First-principles data

According to r²SCAN+rVV10, tungsten molybdenum sulfide (W2MoS6) (#156) has a lattice parameter a of 3.173 angstrom, a c of 18.68 angstrom, a density of 6.688 g/cm^3 and a mean nearest-neighbour (NN) spacing of 2.406 angstrom.